Simulation summary

Q: What does DFT (PBE) give for SeMoO<sub>6</sub> (P4/mmm, no. 123)?
A: The N(E) within ~0.2 eV of E<sub>F</sub> is 0.520 states/eV per atom.